| Compound | Space group | System | Functional | Near-Fermi-level density of states (DOS, window half-width ≈ 0.2 eV) [states/eV per atom] |
|---|---|---|---|---|
| Zr2CuAs4 | P-4m2 | +1.5% biaxial strain in the (001) plane, other dimensions held | OFR2 | 0.238 |